First-principles data

With DD-PBE0 on HSE06 geometries, we obtain for the W interstitial in diamond cubic silicon (charge +1, spin 1/2, about C3v symmetry, nucleus: W with 10 Si at 2.43 to 2.79 Å, part of the defect and with the most spin) (remark: transition-metal guests' couplings missed their lab check; sensitive to the k-mesh; much of the isotropic part may be the PAW potential's error; the PAW potential made test molecules' isotropic parts too large; rough, as it's sensitive to the k-mesh; the orbital term is left out, and may be large; the isotropic part lacks core polarization) a tungsten-183 isotropic HFCC of -28.2 MHz.
With HSE06 hybrid DFT, we obtain for a W dopant on a Hf site in monoclinic hafnium oxide in No. 14 (charge 0, spin 1, about C1 symmetry, nucleus: W with 7 O at 2.02 to 2.19 Å, part of the defect and with the most spin) (remark: transition-metal guests' couplings missed their lab check; much of the isotropic part may be the PAW potential's error; the PAW potential made test molecules' isotropic parts too large; the orbital term is left out, and may be large; the isotropic part lacks core polarization; in a test radical the isotropic part was over 25% off the all-electron value) a tungsten-183 isotropic HFCC of -179 MHz.